Calculated properties

amorphous In-Ga-Zn oxide (In:Ga:Zn = 3:1:1), In atom (bonded to 5 O; 3.62 Å from the defect) at an O vacancy holding one H (charge -1; as H on metal; the missing O was bonded to 3 In; nearest metals In at 1.8 Å, In at 2.0 Å, In at 2.5 Å, Zn at 2.6 Å and In at 3.6 Å) by HSE06 on r2SCAN geometries (remark: such values missed their lab check, which had only other elements; a learned potential made the glass; metals trap two of the electrons, and in HSE06 such forms are almost never as stable as charge +1) → ¹¹⁵In quadrupole coupling C_Q (eQV_zz/h) -323 MHz
h-BN, interstitial iron atom by DD-RSH-CAM (remark: a lower state may be missing; less sure for a partly filled d or f shell; this method missed its lab check) → ε(+2/+1) − Ev 2.49 eV, Ec − ε(+2/+1) 4.24 eV, ε(+1/0) − Ev 4.97 eV, donor ionization energy (+1/0) 1.76 eV, acceptor ionization energy (0/-1) 6.51 eV, Ec − ε(0/-1) 0.22 eV
SiF2I2 adsorbed on Si-terminated CoSi2(111) by r2SCAN+rVV10//rev-vdW-DF2 (remark: the same calculation in rev-vdW-DF2 missed its lab check on binding energies) → adsorption free energy in the harmonic approximation at 200 °C and 10 Pa 0.82 eV, adsorption free energy in the harmonic approximation at 300 °C and 10 Pa 1.08 eV, adsorption free energy in the harmonic approximation at 400 °C and 10 Pa 1.34 eV
polar Pca2₁ phase of ZrO2 with 6.25 cat.% Ge, (111) film, +1% biaxial strain, Zr30Ge2O64 SQS cell, single domain, axis 1 = long axis, axis 3 ∥ P (fluorite reference) by DFT (LDA) (remark: not checked against measurements) → elastic tensor component C11 325 GPa, elastic tensor component C22 373 GPa, elastic tensor component C33 377 GPa, elastic tensor component C23 133 GPa, elastic tensor component C13 108 GPa, elastic tensor component C12 130 GPa